Computed values

formula, symmetry, case, functional, remark, defect formation energy [eV]
Ga2AlAs2Sb, Imm2, "neutral As vacancy (next to 2 Al and 2 Ga), 30-atom cell, from the pure elements", PET-OMAD-S (machine-learned potential), -, 3.19
tetragonal ordered GaP₀.₂₅As₀.₇₅, #121, "neutral antisite gallium on the arsenic sublattice (site 1 of 2), 32-atom host supercell, chemical potentials taken from the elemental phases", PBE+D3, doubtful: it includes the strain energy of another functional's geometry, 1.81
trigonal ordered Sn₀.₃₇₅Si₀.₁₂₅Ge₀.₅, #156, "neutral germanium monovacancy (site 2 of 4), 32-atom host supercell, chemical potentials taken from the elemental phases", SevenNet-l3i5 (machine-learned potential), -, 1.02
Pb₃SiC₂, -, "neutral antisite lead on the silicon sublattice in a sheet, 24-atom host supercell, chemical potentials taken from the elemental phases", MACE-MPA-0 (machine-learned potential), -, 0.89
CuAu-ordered Ga₀.₅Al₀.₅N, -, "neutral antisite gallium on the aluminum sublattice, 32-atom host supercell, chemical potentials taken from the elemental phases", AM05, doubtful: it includes the strain energy of another functional's geometry, 1.65
GeSb2Te4, R3m, "neutral Ge vacancy, 28-atom cell, from the pure elements", LDA, doubtful: it includes the strain energy of another functional's geometry, 1.28
cubic Cs₃AlF₆, #225, "neutral aluminum monovacancy, 40-atom host supercell, chemical potentials taken from the elemental phases", r²SCAN, -, 17.90
BaZrTe6, Amm2, "neutral Zr interstitial, 32-atom cell, from the pure elements", LDA, doubtful: it includes the strain energy of another functional's geometry, -0.78